Calculated properties

## RbKNaSb (#164), Bi_Sb, 1 in every 8 substituted
HSE06 results
length of lattice vector a: 5.687 angstrom
unit cell dimension c: 11.42 angstrom
average distance from the dopant site to its 11 nearest neighbors: 3.677 angstrom
volume change per atom: 0.651 %